DFT results

[PBEsol] B2BaIr2 (No. 139), point defect C(i)^{0}, 25-atom host supercell: maximum host-atom displacement Δr_max = 0.517 angstrom
[HSE06] SrCaGa4O8 (Imm2), neutral O interstitial, 28-atom cell: maximum host-atom displacement Δr_max = 0.918 angstrom
[r²SCAN] PtPd9Ag2 (P4/mmm), neutral Ag-on-Pd antisite (site 4 of 4), 24-atom cell: maximum host-atom displacement Δr_max = 0.038 angstrom
[PBEsol] bismuth selenide (Bi2Se3) (No. 167), point defect Se(i)^{0}, 30-atom host supercell: maximum host-atom displacement Δr_max = 1.228 angstrom
[HSE06] NOP (No. 24), point defect O(i)^{0}, 48-atom host supercell: maximum host-atom displacement Δr_max = 0.363 angstrom
[r²SCAN] Ca2Pt3Rh (No. 166), point defect C(i)^{0}, 24-atom host supercell: maximum host-atom displacement Δr_max = 0.419 angstrom
[r²SCAN] As3Ca2Rh4Ti (No. 115), point defect Rh(i)^{0}, 30-atom host supercell: maximum host-atom displacement Δr_max = 1.185 angstrom
[r²SCAN] Bi2NaO6Ta (No. 146), point defect v(O)^{0} (2-fold site), 40-atom host supercell: maximum host-atom displacement Δr_max = 0.331 angstrom
[r²SCAN] pentatitanium trisilicide (Ti5Si3) (No. 140), point defect C(i)^{0}, 32-atom host supercell: maximum host-atom displacement Δr_max = 0.257 angstrom
[r²SCAN] Hf2N4NbZr (No. 119), point defect N(i)^{0}, 32-atom host supercell: maximum host-atom displacement Δr_max = 0.736 angstrom
[PBEsol] tetragonal strontium titanate (No. 140), point defect O(i)^{0}, 40-atom host supercell: maximum host-atom displacement Δr_max = 0.701 angstrom
[r²SCAN] Sr2AuIn7 (P4mm), neutral N interstitial, 30-atom cell: maximum host-atom displacement Δr_max = 0.216 angstrom
[r²SCAN] Al2B3Ga3P8 (No. 16), point defect O(i)^{0}, 32-atom host supercell: maximum host-atom displacement Δr_max = 0.514 angstrom
[r²SCAN] AsBaO6Sb (No. 149), point defect As(i)^{0}, 27-atom host supercell: maximum host-atom displacement Δr_max = 0.701 angstrom
[r²SCAN] scandium(III) selenide (Sc2Se3) (No. 163), point defect O(i)^{0}, 40-atom host supercell: maximum host-atom displacement Δr_max = 1.537 angstrom
[r²SCAN] Y3Pt12Ga (P4/mmm), neutral H interstitial, 32-atom cell: maximum host-atom displacement Δr_max = 0.121 angstrom
[r²SCAN] Br4RaSr (No. 166), point defect Sr(i)^{0}, 24-atom host supercell: maximum host-atom displacement Δr_max = 0.174 angstrom
[PBEsol] F8SrY2 (No. 123), point defect F(i)^{0}, 33-atom host supercell: maximum host-atom displacement Δr_max = 0.096 angstrom
[PBEsol] CoH3Sc (No. 63), point defect H(i)^{0}, 40-atom host supercell: maximum host-atom displacement Δr_max = 0.126 angstrom
[r²SCAN] Ge2Si3Sn (No. 1), point defect v(Ge)^{0} (next to 2 Ge and 2 Si), 48-atom host supercell: maximum host-atom displacement Δr_max = 2.074 angstrom
[PBEsol] P2Rb2Se6Zn (No. 2), point defect v(Rb)^{0} (7-fold site), 44-atom host supercell: maximum host-atom displacement Δr_max = 0.430 angstrom
[r²SCAN] Cd4S3Te3Zn2 (No. 156), point defect O(i)^{0}, 36-atom host supercell: maximum host-atom displacement Δr_max = 1.537 angstrom
[PBEsol] Sr2TaO4 (I4/mmm), neutral Ta interstitial, 35-atom cell: maximum host-atom displacement Δr_max = 1.386 angstrom
[rVV10] tellurium tetraiodide (TeI4) (No. 2), point defect Li(i)^{0}, 30-atom host supercell: maximum host-atom displacement Δr_max = 0.149 angstrom